Calculated properties

Compound	Method	Remark	Activation barrier of the forward step, referenced to the local minimum just before the saddle point [eV]	Reverse barrier from the local minimum just after the transition state [eV]
reaction CH$_{3}$C(CH$_{2}$)CHC(CH$_{3}$)CH$_{2}$O* + O* → CH$_{3}$C(CH)CHC(CH$_{3}$)CH$_{2}$O* + OH* on the Ru(10-11) surface	non-spin-polarized r2SCAN+rVV10//rev-vdW-DF2	the same calculation in rev-vdW-DF2 missed its lab check; these minima needn't be the lowest	1.468	1.054